Calculated properties

1. orthorhombic Na5AlO4 (Pmmn): DFT (r2SCAN) bulk modulus 63 GPa
2. hexagonal Be3B2N4 (P63mc): DFT (r2SCAN) bulk modulus 278 GPa
3. cubic Ac2Th2O7 (Fd-3m): r²SCAN+rVV10 bulk modulus 134 GPa
4. tetragonal DySe2 (P4/nmm): DFT (r2SCAN) bulk modulus 84 GPa
5. monoclinic MgGeO3 (C2/m): DFT (PBEsol) bulk modulus 125 GPa; vs measured: MgGeO3 (ilmenite, R-3): bulk modulus 187 GPa (powder, isothermal, K' assumed 4, cubic anvil press XRD)
6. SrCdB8O14 (Pmn21): DFT (r2SCAN) bulk modulus 145 GPa
7. tetragonal ordered Mg0.5Cd0.5S (I-42d): r²SCAN+rVV10 bulk modulus 62 GPa
8. Sm2Ru2Sn (C2/c): DFT (r2SCAN) bulk modulus 102 GPa
9. Sr3La5Al8O24 (Pm-3m): DFT (r2SCAN) bulk modulus 196 GPa
10. hexagonal Sr2MgAlB3O9 (P63/m): DFT (r2SCAN) bulk modulus 136 GPa
11. orthorhombic Ca5Bi2O2 (Imma): DFT (r2SCAN) bulk modulus 50 GPa
12. PrOsSi (P4/nmm): DFT (r2SCAN) bulk modulus 78 GPa
13. orthorhombic Ca15OsO16 (Cmmm): DFT (r2SCAN) bulk modulus 123 GPa
14. monoclinic Lu7InCr12O48 (C2): DFT (r2SCAN) bulk modulus 75 GPa
15. ReI3 (C2/m): r²SCAN+rVV10 bulk modulus 11 GPa
16. cubic Li3Bi3Te2O12 (Ia-3d): DFT (PBEsol) bulk modulus 117 GPa